Calculated properties

Si0.14Sb0.14S0.72 glass / a learned potential / mass density: 2.561 g cm⁻³ / atomic number density ρ_0: 35.00 atoms/nm³
hafnium lutetium oxynitride glass (Lu/(Hf+Lu) = 0.1, N/(N+O) = 0.38) / r2SCAN (remark: a learned potential made the glass) / ε_s: 21.4
silicon boron oxynitride glass (B/(Si+B) = 0.23, N/(N+O) = 0.48) / r2SCAN (remark: a learned potential made the glass) / ε_s: 5.39
Zn0.78Ga0.12Al0.1O1.11 glass / r²SCAN with HSE06's shift (remark: a learned potential made the glass) / n(633 nm): 1.965
amorphous Ge25Se60Te15 / r²SCAN with HSE06's shift (remark: a learned potential made the glass) / n(1550 nm): 2.678
Al0.77B0.15Y0.08O1.5 glass / r²SCAN+rVV10 (remark: a learned potential made the glass) / mass density: 3.221 g cm⁻³ / Young's modulus E: 141 GPa / avg. CN of cations: 4.52 / average bond length d_avg: 1.826 angstrom / formation energy E_f: -3.17 eV per atom
amorphous Al38Hf38Ta24 oxide / r2SCAN (remark: a learned potential made the glass) / ε_s: 15.8
Ta0.5Ti0.37Bi0.13O2.185 glass / r2SCAN (remark: a learned potential made the glass) / ε_s: 22.7
amorphous Si15Ge5Te45Se35 / r2SCAN (remark: a learned potential made the glass) / ε_s: 13.0
Al0.74Mg0.26O1.37 glass / r2SCAN (remark: a learned potential made the glass) / theoretical band gap E_g including band-tail states: 3.96 eV
boron silicon oxynitride glass (Si/(B+Si) = 0.5, N/(N+O) = 0.1) / r2SCAN (remark: a learned potential made the glass) / ε_s: 3.88
Ge0.07Sb0.32Se0.61 glass / r2SCAN (remark: a learned potential made the glass) / ε_s: 24.8
amorphous Ge47Se53 / r2SCAN (remark: a learned potential made the glass) / ε_s: 20.2
hafnium aluminum silicon oxynitride glass (Al/(Hf+Al+Si) = 0.05, Si/(Hf+Al+Si) = 0.05, N/(N+O) = 0.5) / r2SCAN (remark: a learned potential made the glass) / ε_s: 24.2
silicon boron barium oxynitride glass (B/(Si+B+Ba) = 0.28, Ba/(Si+B+Ba) = 0.16, N/(N+O) = 0.48) / r2SCAN (remark: a learned potential made the glass) / ε_s: 7.62
B0.65Li0.27Al0.08O1.23 glass / r2SCAN (remark: a learned potential made the glass) / ε_s: 5.27
Si0.5Ti0.25La0.16Sr0.09O1.83 glass / r²SCAN with HSE06's shift (remark: a learned potential made the glass) / theoretical Tauc-plot optical bandgap: 4.46 eV / n(633 nm): 1.807
Ge0.5Si0.07Sb0.13S0.3 glass / r²SCAN with HSE06's shift (remark: a learned potential made the glass; this method failed a lab check: Tauc gap, between like materials) / theoretical Tauc-plot optical bandgap: 0.696 eV
Al0.405Si0.275Y0.26Ti0.06O1.667 glass / r2SCAN (remark: a learned potential made the glass) / energy of formation: -3.246 eV per atom
silicon aluminum oxynitride glass (Al/(Si+Al) = 0.31, N/(N+O) = 0.48) / r²SCAN with HSE06's shift (remark: a learned potential made the glass) / theoretical Tauc-plot optical bandgap: 5.03 eV / n(633 nm): 1.801
Si0.31Te0.69 glass / r²SCAN+rVV10 (remark: a learned potential made the glass) / mass density: 4.454 g cm⁻³ / Young's modulus E: 16.8 GPa / average coordination number Z: 2.67 / average bond length d_avg: 2.559 angstrom / formation energy E_f: 0.0236 eV per atom
Ge0.215As0.24S0.545 glass / r²SCAN+D3 (remark: a learned potential made the glass) / energy of formation: -0.170 eV per atom
Si0.33N0.17O0.1H0.4 glass (mass density 2.318 g cm⁻³) / r²SCAN with HSE06's shift (remark: a learned potential made the glass; this method failed a lab check: refractive index) / n(633 nm): 2.098
silicon calcium boron oxynitride glass (Ca/(Si+Ca+B) = 0.2, B/(Si+Ca+B) = 0.12, N/(N+O) = 0.08) / r2SCAN (remark: a learned potential made the glass) / ε_s: 5.75
Ti0.8Bi0.2O1.9 glass / r²SCAN+rVV10 (remark: a learned potential made the glass) / mass density: 5.168 g cm⁻³ / Young's modulus E: 109 GPa / avg. CN of cations: 5.78 / average bond length d_avg: 2.036 angstrom / formation energy E_f: -2.97 eV per atom
amorphous La50Ti42Zr8 oxide / r2SCAN (remark: a learned potential made the glass) / ε_s: 23.5
amorphous Si58B42 oxide / r²SCAN with HSE06's shift (remark: a learned potential made the glass) / theoretical Tauc-plot optical bandgap: 8.33 eV / n(633 nm): 1.475
silicon aluminum oxynitride glass (Al/(Si+Al) = 0.21, N/(N+O) = 0.32) / r²SCAN with HSE06's shift (remark: a learned potential made the glass) / theoretical Tauc-plot optical bandgap: 5.51 eV / n(633 nm): 1.703
silicon aluminum oxynitride glass (Al/(Si+Al) = 0.05, N/(N+O) = 0.3) / r²SCAN with HSE06's shift (remark: a learned potential made the glass) / theoretical Tauc-plot optical bandgap: 5.31 eV / n(633 nm): 1.630
amorphous 59SiO2–10.2Al2O3–10.2B2O3–20.5MgO (mol%) / r2SCAN (remark: a learned potential made the glass) / ε_s: 5.48
Si0.56B0.44O1.78 glass / r²SCAN with HSE06's shift (remark: a learned potential made the glass) / theoretical Tauc-plot optical bandgap: 8.10 eV / n(633 nm): 1.471
amorphous Si50Y38Al12 oxide / r²SCAN with HSE06's shift (remark: a learned potential made the glass) / theoretical Tauc-plot optical bandgap: 6.36 eV / n(633 nm): 1.711